Computed values

HSE06 on r²SCAN geometries gives an O atom (of a hydroxyl; neighbours Zn at 2.11 Å (which has 4 O), In at 2.24 Å (5 O), Zn at 2.25 Å (4 O); H at 0.975 Å; 0.98 Å from the defect) at interstitial H (charge +1; as a hydroxyl; nearest metals Zn at 2.4 Å, Zn at 2.4 Å, Ga at 2.7 Å, In at 2.9 Å and Zn at 3.4 Å) in amorphous InGaZnO4 with a low mass density of 4.75 g cm⁻³ (remark: such values missed their lab check; a learned potential made the glass) a quadrupole coupling C_Q of ¹⁷O of -5.37 MHz and a field-gradient asymmetry η of 0.21. DFT (r2SCAN) predicts that an O atom (bonded to 1 In and 3 Zn; 3.12 Å from the defect) at an O vacancy holding one H (charge +1; as H on metal; the missing O was bonded to 1 In, 1 Ga and 2 Zn; nearest metals Zn at 1.9 Å, In at 2.0 Å, Ga at 2.9 Å, Zn at 3.5 Å and Zn at 3.6 Å) in amorphous 5:1:6 indium-gallium-zinc oxide (remark: such values missed their lab check; a learned potential made the glass; includes a lasting rearrangement of the glass) has a quadrupole coupling C_Q of ¹⁷O of -1.23 MHz and a field-gradient asymmetry η of 0.25. DFT (r2SCAN) predicts that an O atom (bonded to 3 Ga at 1.83 to 1.93 Å) in amorphous Ga-Zn oxide (Ga:Zn = 5:1) (defect-free, quenched sample 1) (remark: such values missed their lab check; a learned potential made the glass) has a quadrupole coupling C_Q of ¹⁷O of 6.92 MHz and a field-gradient asymmetry η of 0.25. HSE06 on r²SCAN geometries gives an O atom (bonded to 2 In and 1 Ga; to 1 In, 1 Ga and 1 Zn without the defect; 3.36 Å from the defect) at interstitial H (charge +1; as a hydroxyl; nearest metals Zn at 2.5 Å, In at 2.6 Å, Ga at 2.6 Å, In at 3.3 Å and Ga at 3.4 Å) in amorphous 4:2:3 indium-gallium-zinc oxide (remark: such values missed their lab check; a learned potential made the glass; includes a lasting rearrangement of the glass) a quadrupole coupling C_Q of ¹⁷O of 5.81 MHz. DFT (r2SCAN) gives an O atom (bonded to 2 Ga and 1 Zn; 3.41 Å from the defect) at an O vacancy (charge +2; the missing O was bonded to 2 Ga and 1 Zn; nearest metals Zn at 1.6 Å, Ga at 2.4 Å, Ga at 2.7 Å, Zn at 3.5 Å and Ga at 3.5 Å) in amorphous 2:3:1 indium-gallium-zinc oxide (remark: such values missed their lab check; a learned potential made the glass) a quadrupole coupling C_Q of ¹⁷O of 6.43 MHz and a field-gradient asymmetry η of 0.53. HSE06 on r²SCAN geometries gives an O atom (bonded to 3 In and 1 Ga at 1.98 to 2.25 Å) in amorphous In-Ga oxide (In:Ga = 3:1) (defect-free, quenched sample 3) (remark: such values missed their lab check; a learned potential made the glass) a quadrupole coupling C_Q of ¹⁷O of -2.58 MHz. HSE06 on r²SCAN geometries predicts that an O atom (bonded to 3 In and 1 Zn; to 2 In and 1 Zn without the defect; 3.59 Å from the defect) at an O vacancy (charge +2; the missing O was bonded to 4 In; nearest metals In at 2.4 Å, In at 2.6 Å, In at 2.6 Å, In at 2.7 Å and Ga at 3.8 Å) in amorphous 3:2:1 indium-gallium-zinc oxide (remark: such values missed their lab check; a learned potential made the glass) has a quadrupole coupling C_Q of ¹⁷O of 3.45 MHz. LAK on r²SCAN geometries predicts that an O atom (bonded to 1 In, 1 Ga and 1 Zn at 1.83 to 2.14 Å) in amorphous In-Ga-Zn oxide (In:Ga:Zn = 2:1:1) (defect-free, quenched sample 5) (remark: such values missed their lab check; a learned potential made the glass) has a quadrupole coupling C_Q of ¹⁷O of 6.11 MHz.